the CaLaMgTaO<sub>6</sub> (001) surface in P2<sub>1</sub> was studied in r2SCAN, where its ionization potential equals 4.5 eV.

the ZnAl<sub>4</sub>As<sub>4</sub>Se (11-20) surface in R3m was studied in r2SCAN, where its ionization potential equals 5.6 eV.

Within r2SCAN+rVV10, the Ba<sub>5</sub>Bi<sub>2</sub>O<sub>2</sub> (112) surface in P4/mmm is found to have an ionization potential of 3.1 eV.

the Zn<sub>2</sub>SiSe<sub>4</sub> (101) surface in I-42m was studied in r2SCAN+rVV10, where its ionization potential equals 6.0 eV.

Within r2SCAN, the Ca<sub>2</sub>GaGeN (001) surface in P2<sub>1</sub>/m is found to have an ionization potential of 2.5 eV.

The (110) surface of LiNiVO4 in P4122 was studied in r2SCAN+U, where its ionization potential equals 6.4 eV.

Within r2SCAN+rVV10, the (001) surface of Sn3WO6 in C2/c is found to have an ionization potential of 6.1 eV.

Within r2SCAN, the MgAl<sub>2</sub>GeN<sub>4</sub> (102) surface in I-42m is found to have an ionization potential of 5.1 eV.

Within r2SCAN, the (010) surface of SrB2S4 in P21/c is found to have an ionization potential of 5.9 eV.

Within r2SCAN, the (101) surface of Zn3O(SO4)2 in P21/m is found to have an ionization potential of 7.8 eV.

Within r2SCAN, the ordered Mg<sub>0.2</sub>Hg<sub>0.8</sub>Te (100) surface in I-4 is found to have an ionization potential of 5.2 eV.

Within r2SCAN, the CuInTeS (010) surface in Cc is found to have an ionization potential of 5.0 eV.

The (11-20) surface of NiSc7Br12 in R-3 was studied in r2SCAN, where its ionization potential equals 4.0 eV.

the KYSiS<sub>4</sub> (001) surface in P2<sub>1</sub> was studied in r2SCAN, where its ionization potential equals 4.5 eV.

the BaCa<sub>2</sub>MgSi<sub>2</sub>O<sub>8</sub> (0001) surface in P-3 was studied in r2SCAN, where its ionization potential equals 5.8 eV.

Within r2SCAN+rVV10, the A-type Nd<sub>2</sub>O<sub>3</sub> (01-11) surface (remark: 4f levels left out) is found to have an ionization potential of 5.4 eV.

the InSb<sub>2</sub>Se (20-1) surface in C2/m was studied in r2SCAN+rVV10, where its ionization potential equals 4.9 eV.

Within r2SCAN+rVV10, the Al<sub>2</sub>S<sub>3</sub> (0001) surface in R-3c is found to have an ionization potential of 7.3 eV.

Within r2SCAN+rVV10, the CaCd<sub>3</sub>Se<sub>4</sub> (102) surface in I-42m is found to have an ionization potential of 5.9 eV.

the SrMg<sub>2</sub>As<sub>2</sub> (10-11) surface in P-3m1 was studied in r2SCAN+rVV10, where its ionization potential equals 4.0 eV.

Within r2SCAN, the Mg<sub>2</sub>OTe (001) surface in Pmmn is found to have an ionization potential of 5.3 eV.

the scheelite-type AgTcO<sub>4</sub> (112) surface in I4<sub>1</sub>/a was studied in r2SCAN, where its ionization potential equals 7.3 eV.

Within r2SCAN, the ScCr(BO<sub>3</sub>)<sub>2</sub> (10-14) surface in R-3 is found to have an ionization potential of 6.2 eV.

Within r2SCAN, the SrGa<sub>4</sub>O<sub>7</sub> (111) surface in C2/c is found to have an ionization potential of 5.9 eV.

the SrMo<sub>2</sub>O<sub>2</sub>(P<sub>2</sub>O<sub>7</sub>)<sub>2</sub> (100) surface in P2<sub>1</sub>/c was studied in r2SCAN, where its ionization potential equals 7.5 eV.

The (110) facet of roquesite (CuInS<sub>2</sub>) was studied in r2SCAN, where its ionization potential equals 5.2 eV. As measured, CuInS2 (I-42d) has an ionisation energy of 5.05 eV.

the ordered Ga<sub>0.5</sub>Al<sub>1.5</sub>O<sub>3</sub> (001) surface in P-1 was studied in r2SCAN, where its ionization potential equals 7.2 eV.

the Zn<sub>2</sub>VN<sub>3</sub> (100) surface in Cmc2<sub>1</sub> was studied in r2SCAN, where its ionization potential equals 5.4 eV.

Within r2SCAN+rVV10, the (110) surface of Al2TeSe2 in I41md is found to have an ionization potential of 5.6 eV.

Within r2SCAN+rVV10, the BaIn<sub>2</sub>Te<sub>4</sub> (011) surface in Cccm is found to have an ionization potential of 5.8 eV.

the Cu<sub>3</sub>TaTe<sub>2</sub>Se<sub>2</sub> (110) surface in Cmm2 was studied in r2SCAN, where its ionization potential equals 4.6 eV.

The (101) surface of Sr3GeO5 in P4/ncc was studied in r2SCAN, where its ionization potential equals 4.7 eV.